First-principles data

Within r2SCAN+rVV10, Fe3Ni3Sb4 in C2/m is found to have a volume of 16.0 Å³/atom.
TiGeRuO₆ in C222₁, orthorhombic was studied in r2SCAN (remark: the magnetic order is undecided), where its largest atomic moment equals 1.06 μB, its magnetisation equals 0.00 T and its lead of parallel spins over the best other order equals -3 meV per magnetic atom.
Within r2SCAN, Cu₂Ge₂O₅ in P2/m, monoclinic is found to have a magnetic moment of 0.00 μB/atom.
Within r2SCAN, Ni₂CaSrO₄ in I4/mmm, tetragonal (spin polarization neglected) is found to have a bulk modulus of 143 GPa.
Within vdW-DF3-opt2, AgSbTeS in R3m is found to have a formation energy of -0.12 eV/atom.
Within r2SCAN, NiW₃ in Pbcm, orthorhombic is found to have a volume of 14.5 Å³/atom.
Within r2SCAN, Ni6Pt5 in P1 is found to have a density of 15.39 g/cm³, an energy above competing phases of 31 meV/atom, a cohesive energy of 5.21 eV/atom and a states at Fermi level of 0.73 per eV per atom.
Within r2SCAN+rVV10, K2ZnTe2 in Ibam is found to have a density of 3.81 g/cm³, an energy above competing phases of -51 meV/atom and a cohesive energy of 2.74 eV/atom.
ZrNi₂ZnO₅ in Pmma, orthorhombic was studied in r2SCAN+U, where its lead of parallel spins over the best other order equals -108 meV per magnetic atom.
Within r2SCAN, GaZnN₂ in P3m1, trigonal is found to have a formation energy of -0.28 eV/atom.
Within r2SCAN+rVV10, Sc2Ge2Te5 in P1 is found to have a density of 5.64 g/cm³, an energy above competing phases of 19 meV/atom and a cohesive energy of 4.04 eV/atom.
Within r2SCAN+rVV10, ScAs₃S₆ in P2₁/m, monoclinic is found to have a volume of 22.7 Å³/atom.